First-principles data

Compound, Symmetry, Method, Result
Cr2AgAu9, P4/mmm, r2SCAN + spin-orbit coupling, orbital moment per Cr atom (M ∥ a) -0.030 μB
Ti2CoTe4, No. 12, r2SCAN + spin-orbit coupling, orbital moment μL of Co for spins parallel to [−0.48 0 1] 0.070 μB; orbital moment μL of Ti for spins parallel to [−0.48 0 1] -0.031 μB
PtNi3Co3, No. 176, r2SCAN + spin-orbit coupling, Pt orbital moment for magnetization along the c axis 0.096 μB; orbital moment per Co atom (M ∥ a) 0.073 μB; orbital moment per Pt atom (M ∥ a) 0.098 μB
Ti2CrSe4, No. 12, r2SCAN + spin-orbit coupling, orbital moment μL of Cr for spins parallel to [1 0 0.09] -0.002 μB; orbital moment μL of Ti for spins parallel to [1 0 0.09] -0.022 μB; orbital moment μL of Cr for spins parallel to [0.19 0 1] 0.000 μB; orbital moment μL of Ti for spins parallel to [0.19 0 1] -0.019 μB
Fe2Pd6Au, C2/m, r2SCAN + spin-orbit coupling, Fe orbital moment for magnetization along the b axis 0.065 μB; orbital moment μL of Fe for spins parallel to [1 0 −0.61] 0.063 μB; orbital moment μL of Au for spins parallel to [1 0 −0.61] 0.029 μB
RhFeTa4, No. 124, r2SCAN + spin-orbit coupling, Ta orbital moment for magnetization along the c axis -0.019 μB; Rh orbital moment for magnetization along the c axis 0.006 μB
Fe2ThGe2, No. 139, r2SCAN + spin-orbit coupling, Fe orbital moment for magnetization along [110] 0.098 μB
CaGeIrO6, P-31c, r2SCAN + spin-orbit coupling, orbital moment μL of Ir for spins parallel to [0.22 0 1] -0.033 μB; orbital moment μL of O for spins parallel to [0.22 0 1] 0.014 μB; orbital moment μL of Ir for spins parallel to [1 0 −0.06] 0.003 μB; orbital moment μL of O for spins parallel to [1 0 −0.06] 0.011 μB
TiCoRuSn, F-43m, r2SCAN + spin-orbit coupling, Ru orbital moment for magnetization along the c axis 0.008 μB; orbital moment per Ru atom (M ∥ a) 0.007 μB
Fe2SrC2, No. 139, r2SCAN + spin-orbit coupling, orbital moment per Fe atom (M ∥ a) 0.039 μB
AuCoLa2N, No. 123, r2SCAN + spin-orbit coupling, orbital moment per La atom (M ∥ a) -0.011 μB; orbital moment per N atom (M ∥ a) 0.002 μB; La orbital moment for magnetization along the b axis -0.017 μB; N orbital moment for magnetization along the b axis 0.002 μB
Fe9ZrY2, No. 166, r2SCAN + spin-orbit coupling, Zr orbital moment for magnetization along the c axis -0.027 μB; orbital moment per Y atom (M ∥ a) -0.007 μB; orbital moment per Zr atom (M ∥ a) -0.025 μB
Cu2Pt8Ni, No. 12, r2SCAN + spin-orbit coupling, orbital moment μL of Ni for spins parallel to [0.01 0 1] 0.023 μB; orbital moment μL of Cu for spins parallel to [0.01 0 1] -0.002 μB; Ni orbital moment for magnetization along the b axis 0.013 μB; Cu orbital moment for magnetization along the b axis -0.003 μB
Al3CrLa2, No. 194, r2SCAN + spin-orbit coupling, La orbital moment for magnetization along the c axis -0.009 μB
Pd6FeW, No. 123, r2SCAN + spin-orbit coupling, Fe orbital moment for magnetization along the b axis 0.068 μB; W orbital moment for magnetization along the c axis -0.012 μB; Fe orbital moment for magnetization along the c axis 0.039 μB
Y2MnRuSi2, P-4m2, r2SCAN + spin-orbit coupling, Mn orbital moment for magnetization along the c axis 0.022 μB; Ru orbital moment for magnetization along the c axis 0.022 μB; orbital moment per Mn atom (M ∥ a) 0.020 μB